DFT results

HfZrGeO6 (space group No. 156) / DFT (PBE) (remark: doubtful) / CBM effective mass 1.00 m_0
andalusite (Al2SiO5), ε_biax = -0.75% in the (001) plane / DFT (PBE) / CBM effective mass 0.44 m_0
ordered In0.5Al0.5N (space group No. 160), [0001] axis strained by +1.6%, remaining dimensions unchanged / revTPSS (remark: doubtful: the gap is so narrow that the bands may be inverted) / CBM effective mass 0.07 m_0
8H-ZnS (space group P63mc), -2% biaxial strain in the (0001) plane / DFT (PBEsol) / CBM effective mass 0.17 m_0; vs experiment: unstrained ZnS (phase not stated): electron mass = 0.28 m_e (300 K)
titanium orthosilicate (space group No. 3), ε_biax = -1.5% in the (001) plane / DFT (PBEsol) (remark: doubtful) / CBM effective mass 5.15 m_0
ordered W0.5Mo0.5S2 (space group No. 187), +3.6% shear, axes [1-100] and [0001] / PBE+D3(BJ) (remark: doubtful) / CBM effective mass 0.55 m_0
ordered PbI0.25Cl1.75 (space group No. 6) / DFT-LDA / CBM effective mass 0.57 m_0
β-quartz silica, ε_biax = -1% in the (11-20) plane / DFT (PBE) / CBM effective mass 0.52 m_0; vs experiment: SiO2 (amorphous): electron mass = 0.5 m_e (film, tunnelling effective mass, thermally grown thin oxide, Fowler-Nordheim tunnelling)
CsKPtF6 (space group No. 216) / DFT (PBE) / CBM effective mass 2.63 m_0
Zn4Se2STe (space group No. 6), ε_biax = +1.5% in the (010) plane / PBE+D4 / CBM effective mass 0.10 m_0
AlNbO4 (space group P-4m2), at 10 GPa / MS2 (remark: doubtful) / CBM effective mass 0.72 m_0
rutile-type calcium bromide / DFT (PBE) / CBM effective mass 0.89 m_0